Simulation summary

Compound; Symmetry; System; Functional; Result
trigonal Ti₂W₇; P3̄m1, #164; -; PET-OMat-S (machine-learned potential); "elastic constant C44 79.38 GPa; Poisson's ratio (Hill average) 0.360; longitudinal speed of sound in a polycrystal 4.690 km/s; transverse speed of sound in a polycrystal 2.195 km/s; elastic Debye temperature 291.6 K"
monoclinic VSnSe₃Te; Pm, #6; cell parameters taken from VPtSe₃Te; rev-vdW-DF2; "density of states within about 0.2 eV of the Fermi level 0.652 states/eV per atom; spin polarisation near the Fermi level 47.31 %; largest spin moment on one atom 1.184 μB"